{"formula": "orthorhombic In3GaTe3Se", "sg": "Immm, No. 71", "xc": "LDA", "density of states within about 0.2 eV of the Fermi energy [states/eV per atom]": 0.418}
{"formula": "CsMgF3", "sg": "Pm-3m", "xc": "PBE", "lowest optical-branch frequency at the BZ center (negative for an imaginary mode) [cm^-1]": 143.7, "ε∞ (isotropic average)": 2.410, "n∞ (orientational average)": 1.552, "birefringence (ne − no)": 0.000}